First-principles data

[optB88-vdW//rev-vdW-DF2] HF(ads) → F(ads) + H(ads) on δ-Ni2Si(100) (Ni-terminated, cell axes b < a < c) (remark: not checked against measurements): energy change of the surface reaction, each species adsorbed on its own = -0.83 eV
[BEEF-vdW on rescaled rev-vdW-DF2 geometries] Si in place of one Ti atom 0.6 Å below the Si/Ti-terminated C54-TiSi2(131) surface, shortest axis a, longest axis c (remark: the same calculation in rev-vdW-DF2 missed its lab check on pure metals; metastable, as a structure with a displaced host atom lies lower): substitutional formation energy E_form (Si supplied by solid silicon, Ti removed to solid titanium) = 2.73 eV, ΔE_seg (this site minus the equivalent site at 4.6 Å depth) = -1.12 eV
[DFT-r2SCAN] (-311) twin boundary in the monoclinic phase of HfO2 (remark: not checked against measurements): separation energy per unit area with respect to the crystal's relaxed free surfaces = 2.67 J m-2, bulk cleavage energy on the grain boundary planes = 3.84 J m-2
[rev-vdW-DF2] substitutional Ag on the Se site in freestanding 2H-WSe2 monolayer: stable charge state at midgap Fermi level = 0.00 e
[scalar-relativistic ωB97M-V] an isolated pair of neutral Rh and Cs atoms, lowest electronic state found, relative to the separate atoms (remark: not checked against measurements): V(r = 0.35 Å) = 9123.5 eV, V(r = 0.4 Å) = 6321.1 eV, V(r = 0.45 Å) = 4573.9 eV, V(r = 0.5 Å) = 3393.7 eV, V(r = 0.6 Å) = 1923.9 eV, V(r = 0.7 Å) = 1114.6 eV
[DFT-r2SCAN] S at the Σ3(111)[1-10] coherent twin boundary in fcc Ir, 1.3 solute atoms/nm² (remark: this method missed its lab check): ΔE_seg of the lowest-energy segregation site vs. the most stable bulk Ir site (negative = favourable) = -0.21 eV
[DD-r2SCAN] zinc-blende GaP (F-43m), Au on Ga's site, net spin 2 μB at charge 0 and 1 μB at charge -1 (remark: the spin is unsure; such values missed their lab check): ΔE_rel at q = 0, initial geometry q = -1 = 0.14 eV, Huang–Rhys factor in charge state 0, starting from the geometry of charge state -1 = 8.8, effective phonon energy at charge 0, 0/-1 configuration coordinate = 14 meV, ΔE_rel at q = -1, initial geometry q = 0 = 0.14 eV, Huang–Rhys factor in charge state -1, starting from the geometry of charge state 0 = 8.9, effective phonon energy at charge -1, 0/-1 configuration coordinate = 14 meV
[RPBE-D3//r2SCAN+rVV10] AlCl3 adsorbed at the hydroxylated (111) facet of bixbyite-structured Y2O3 bearing 3.1 bridging OH groups per nm², adsorbed without dissociation, 0.52/nm² (remark: not checked against measurements; counts from the monomer, though the vapour can be largely dimers): ΔE_ads (negative means binding) = -3.57 eV
[RPA@PBEsol//r2SCAN+rVV10] AlCl3 adsorbed on a freestanding MoS2 monolayer with one S vacancy per 16 top-layer S sites, adsorbed without dissociation, 0.72/nm² (remark: not checked against measurements; counts from the monomer, though the vapour can be largely dimers): ΔE_ads (negative means binding) = -0.69 eV
[r2SCAN+rVV10] cluster of 4 Ag atoms on adsorbate-free Ge(100) in the p(2×2) buckled-dimer reconstruction, lowest-energy structure lying parallel to the surface: d_min(Ag-Ag) in the cluster = 2.74 Å, d_min to surface Ge = 2.67 Å, Σq_Bader over the cluster atoms = 0.32 e, m_s of the cluster (Hirshfeld, net) = 0.0 μB, energy to detach the cluster from the support with its shape held frozen (positive if bound) = 6.12 eV
[rev-vdW-DF2//r2SCAN+rVV10] bare W(110), (cyclopentadienyl)trimethoxohafnium adsorbed, 1.13 nm² cell (remark: this method missed its lab check on desorption): E_ads of the molecule (negative = bound) = -3.30 eV
[ωB97M-V//ωB97X-D3(BJ)] I⁺ elimination from AlFI2⁺ in vacuum to yield AlFI (remark: not checked against measurements): dissociation energy at 0 K = 3.94 eV
[rev-vdW-DF2] C5H5 adsorbed on the Al/Ni-terminated NiAl(110) surface, simulation cell of 1.64 nm² in the surface plane: work function at an adsorbate density of 2.4 nm⁻² = 3.81 eV, mean Bader charge per adsorbate at 2.4 per nm² = -0.77 e, work function at an adsorbate density of 3.0 nm⁻² = 3.87 eV, mean Bader charge per adsorbate at 3.0 per nm² = -0.72 e, work function at an adsorbate density of 4.3 nm⁻² = 3.91 eV, mean Bader charge per adsorbate at 4.3 per nm² = -0.67 e
[LAK + Landauer transport] Ni-doped Σ5 (310)[001] symmetric tilt grain boundary in fcc Cu, substitutional at Cu site, 2.47 solute atoms/nm² (remark: the same calculation in r2SCAN missed its lab check on pure metals' clean boundaries; the solute hardly binds there; the solute's site lies off the boundary plane): solute contribution to the specific grain boundary resistance = 0.042 fΩ m², area-normalized resistance = 0.199 fΩ m², mean probability of electron backscattering at the interface = 18.5 %, Landauer conductance per unit area = 0.9303 ×10¹⁵ S/m²
[optB88-vdW//rev-vdW-DF2] Si2H6 adsorbed on Si-terminated CoSi2(111) precovered with 16.1 Si per nm², 1.12 nm² cell (remark: the same calculation in rev-vdW-DF2 missed its lab check on clean surfaces): binding energy to the surface (negative if bound) = -0.42 eV, adsorption energy penalty vs. the clean surface (positive = weaker binding) = 0.01 eV
[rev-vdW-DF2//r2SCAN+rVV10] pristine TiN(100), reaction hexyne → C6H9* + H* (by C-H scission, on the surface's metal atoms; hexyne = 3-hexyne), lateral cell area: 1.16 nm² (remark: r2SCAN+rVV10 missed its lab check on barriers): activation energy from the adsorbed state = 1.21 eV, ΔE‡ relative to the separated reactants = 0.46 eV
[RPBE//rev-vdW-DF2] Sc2Al (P63/mmc): ΔE_f = -0.3 eV atom⁻¹
[B2GP-PLYP-D3(BJ)//ωB97X-D3(BJ)] reaction PO2H(g) → P(O)H(g) + O(g) (remark: not checked against measurements): bond dissociation energy at 0 K = 5.77 eV
[r2SCAN+rVV10] Sc-substituted wurtzite AlN (41.7% cation-site substitution), (0001) thin film under -2% biaxial strain, one quasirandom Al28Sc20N48 supercell: theoretical density = 3.453 g cm⁻³, effective IR-active phonon frequency for E ⊥ c = 616 1/cm, effective polar-mode frequency along the c-axis = 515 1/cm
[r2SCAN-D4//ωB97X-D3(BJ)] reaction CuHF(g) → CuF(g) + H(g) (remark: not checked against measurements): bond dissociation energy at 0 K = 2.12 eV
[PW6B95-D3(BJ)//ωB97X-D3(BJ)] the gas-phase protolysis WOF4 + HI → WOF3I + HF (remark: the same calculation in ωB97M-V missed its lab check on transition metals' reaction enthalpies): H(products) − H(reactants) at 298 K = 33.0 kJ/mol
[HSE06-D3(BJ)//r2SCAN+rVV10] OH-terminated α-cristobalite SiO2(101) with 4.9 OH nm⁻² as single silanols, reaction O-H* + Si2H6 → O-SiH2(SiH3)* + H2 (first ligand exchange), periodic cell with a 1.63 nm² cross section (remark: r2SCAN+rVV10 missed its lab check on barriers): energy barrier relative to the adsorbed reactants = 1.69 eV, saddle-point energy relative to the reactant asymptote = 1.26 eV, reverse barrier from the adsorbed products = 2.27 eV, overall barrier height including desorption, max(E_j − E_i) over all states i and later states j = 1.69 eV
[RPBE//r2SCAN+rVV10] H-terminated Si(111) with one H per top-layer Si atom, etch step (*Si)GeH(OH)2 → *SiH + Ge(OH)2(g) (Ge(OH)2 leaving), lateral cell area of 1.15 nm² (remark: r2SCAN+rVV10 missed its lab check on desorption): E_rxn to the isolated products = -0.01 eV, product desorption energy = -0.11 eV
[rev-vdW-DF2] individual Mo atom on an uncovered InP(110) substrate, including reactive configurations with the surface (remark: the same calculation in r2SCAN+rVV10 missed its lab check; it reacts with the surface, and a lower structure may well be missing): −E_ads, relative to the free atom (positive for stable adsorption) = 4.36 eV
[DFT-r2SCAN] amorphous MoN with one Mo atom replaced by Ti, average over sites (remark: not checked against measurements; a learned potential made the glass; sites were chosen for an easy hop of the host's atom): vacancy-mediated migration barrier into an adjacent Mo vacancy = 1.02 eV
[RPBE//rev-vdW-DF2] the reaction AlH* → Al* + H* on Al-terminated Al3Ta(110) (remark: this method puts whole depositions too far uphill): energy change of the surface reaction, each species adsorbed on its own = -0.13 eV
[transition-state theory on HSE06-D3(BJ)//r2SCAN+rVV10] H-covered Si(001)-2×1, with one C atom just under the site, reaction SiCl2(g) + H* → SiHCl2* (insertion in a surface bond) at a surface Si atom, 2.36 nm² slab cell (remark: not checked against measurements): log10 of the rate coefficient in s⁻¹ for crossing the barrier out of the adsorbed state at 800 °C = 9.7, log10 of the rate coefficient in s⁻¹ for crossing the barrier out of the adsorbed state at 1000 °C = 10.1
[rev-vdW-DF2] reaction Ru(dmbd)(CO)3* → Ru(CH3C(CH2)C(CH2)CH2)(CO)3* + H* on Ru/Si-terminated CsCl-type RuSi(110), dmbd: 2,3-dimethylbutadiene (remark: this method puts whole depositions too far uphill): energy change of the surface reaction, each species adsorbed on its own = -1.14 eV
[DFT-r2SCAN] Σ3 (111)[1-10] symmetric tilt CSL boundary in CsCl-type RhAl with Al substituted by Co, most stable site, solute coverage of 1 atom per 0.61 nm²: closest Co-Al separation at the solute atom = 2.28 Å, closest Co-Rh separation at the solute atom = 2.56 Å, Hirshfeld magnetic moment of the cobalt solute = 1.98 μB, atomic volume of the Co solute (Voronoi) = 13.8 Å^3
[transition-state theory on r2SCAN+rVV10] bare Mo(110) slab, reaction MoO2Cl2 → MoO2Cl* + Cl* at a full inhibitor layer of butylphosphonic acid (bound by BuPO3H2 → PC4H10O3* + ½ H2; 5.9 per nm²), cell footprint 1.54 nm², gas pressure set to 10 Pa (remark: not checked against measurements; from a constrained structure, not a true saddle; its electronic state is in doubt; the adsorbed precursor is ionized, so this holds only at about one per cell; the inhibitors move aside, over an unknown barrier; with estimated vibrations): lg(A/s⁻¹) for the forward reaction of the adsorbed reactant, T = 400 °C = 11.5, base-10 logarithm of the unimolecular rate constant from the adsorbed state in s⁻¹ at 400 °C = -29.6
[B2GP-PLYP-D3(BJ)//ωB97X-D3(BJ)] gas-phase ion-pair formation e⁻ + CH2NHMe → NHMe⁺ (rearranged) + CH2⁻ + e⁻, parent molecule: methylaminomethyl radical (remark: not checked against measurements): reaction threshold energy from thermochemistry at 0 K = 9.60 eV
[HSE06 ΔSCF on r2SCAN+rVV10 geometries] bare β-Si3N4 (10-10) surface, Cl atom (bonded to Si of the surface; one of 2 alike) of reacted HfCl4 (split into Cl2Hf (on N and Si) and 2 × Cl (on Si)), coverage 0.76 × 10¹⁴ cm⁻² (remark: its lab check passed, but had no case like this; other products may be lower): Cl 2p3/2 XPS peak position on a binding-energy scale zeroed at the adsorbate-free surface's vacuum level and calibrated with one measured line = 205.43 eV